Calculated properties

Task: estimate the rev-vdW-DF2//r²SCAN+rVV10 result for CF3 adsorbed on hydroxylated α-cristobalite SiO2(101) with 4.9 single Si–OH groups per nm² (intact molecule, surface coverage 0.61 nm^-2) (remark: the same calculation in r2SCAN+rVV10 missed its lab check; at best metastable, as a reacted form is lower in r2SCAN+rVV10).
Answer: E_ads (negative for stable adsorption) -0.19 eV